Within optB86b-vdW, a two-dimensional (2D) nanosheet of Al8Te4SeS3 (remark: doubtful: it includes the strain energy of another functional's geometry) is found to have an enthalpy of mixing from the two-dimensional end members Al2TeSe and Al2TeS of the same structure type of -0.616 meV atom⁻¹.
A two-dimensional (2D) nanosheet of Al6Te3Se2S was studied in LAK (remark: doubtful: it includes the strain energy of another functional's geometry), where its enthalpy of mixing from the two-dimensional end members Al2TeSe and Al2TeS of the same structure type equals -2.136 meV atom⁻¹.